Within r²SCAN, Fe<sub>4</sub>Co<sub>3</sub>MnB<sub>4</sub> [Amm2, #38] is found to have a calculated band gap of 0.00 eV.
WPt4Ir3 [I4/mmm] was studied in HSE (remark: doubtful: it includes the strain energy of another functional's geometry), where its enthalpy of formation equals -0.06 eV atom⁻¹.